Simulation summary

- Al(OH)₂(H₂O)-OSi(OH)₃ + HF₂⁻ reaction in water (Al–O bond breaking, Al silicate cluster model), pathway with the entering group first bound to the metal, at 1 M etchant with 3 more explicit waters: ωB97M-V/SMD//B3LYP-D4 (remark: this method missed its lab check; the metal has fewer neighbors than in many solids, so may react far more easily than its film; the metal may hold too few waters; ωB97M-V's barriers on metals are below measured ones; forms with a further bridge, which can be much lower, were left out) contribution of the gas-phase electronic energy to Δ‡G at T = 25 °C 141.3 kJ mol⁻¹, continuum solvation contribution to ΔG‡ at 25 °C -73.4 kJ mol⁻¹, ZPE correction to the activation free energy at 25 °C -11.9 kJ mol⁻¹, thermal enthalpy contribution to ΔG‡ at 25 °C -4.3 kJ mol⁻¹, −TΔS‡ at 25 °C 8.0 kJ mol⁻¹
- aqueous cleavage of the In-N bond of [In(OH)3-NH2]⁻ (a cluster model of InN in an alkali) by water, neat H₂O, hydrolytic route, 3 added explicit H₂O: ωB97M-V/C-PCM//B3LYP-D4 (remark: this method missed its lab check; the change with temperature is unreliable; the metal has fewer neighbors than in many solids, so may react far more easily than its film; the metal may hold too few waters; ωB97M-V's barriers on metals are below measured ones) log10 of the Eyring rate constant per bond (s⁻¹) in pure water at 80 °C 9.2, log10 of the Eyring rate constant per bond (s⁻¹) in pure water at 160 °C 10.0
- Si–Sn oxidation by HO₂⁻(aq) in SiGeSn modeled as the SiH₃-SnH₃ cluster, 3 more waters included explicitly, 1 mol dm⁻³ etchant, oxidation proceeds stepwise: LC-ωPBE-D3(BJ)/SMD//B3LYP-D4 (remark: this method missed its lab check; the change with temperature is unreliable) log10 of the Eyring rate constant per bond (s⁻¹) at 80 °C and 1 M etchant 1.8
- CHNH* dissociation to HCN* and H* on C54-phase TiSi₂(131) with mixed Si/Ti termination (indexed with a < b < c): RPBE//rev-vdW-DF2 (remark: not checked against measurements; the surface itself rearranges) energy change of the surface reaction, each species adsorbed on its own 0.44 eV
- a-Al₂O₃ (7.2 OH/nm²), reaction O-H* + HfCp(OMe)3 → O-Hf(C5H5)(OMe)2* + MeOH (HfCp(OMe)3 = (cyclopentadienyl)trimethoxohafnium), 1.11 nm² surface unit cell: r2SCAN+rVV10 (remark: one patch of a glass that a learned potential made; the slab has a lower form) lower bound on the imaginary frequency of the transition state 665 1/cm, ZPE(TS) − ZPE(separated reactants) 0.05 eV
- reaction CH₃C(CH₂)CH₂* + O* → CH₃C(CH)CH₂* + OH* on the Mo(110) surface: RPBE//rev-vdW-DF2 ETS − EIS, with the reactants adsorbed separately as the initial state 1.41 eV
- TiN(111) + 1 ML O (next-layer N sites) + 1/3 ML H (on O), reaction O-H* + Si(nPr)(OMe)3 → O-Si(nPr)(OMe)2* + MeOH (Si(nPr)(OMe)3 = trimethoxy(propyl)silane), 0.93 nm² surface unit cell: r2SCAN+rVV10 (remark: this method missed its lab check on barriers; includes a surface proton's move) activation energy Ea referenced to the adsorbed state 0.93 eV
- wurtzite GaN with Be on 2.08% of the cation sites and O on 2.08% of the anion sites, stress-free, one quasi-random Ga47BeN47O cell, single domain: DFT (r2SCAN) (remark: not checked against measurements) piezoelectric stress coefficient e33 0.75 C m⁻², piezoelectric stress coefficient e31 -0.35 C m⁻², piezoelectric stress coefficient e15 -0.25 C m⁻², e31,f -0.53 C m⁻²